## Li on 3C-SiC(001)
r2SCAN with HSE06 band edges results
remark: this method failed its lab check
barrier height Φ$_{Bn}$: 0.35 eV
barrier height Φ$_{Bp}$: 1.87 eV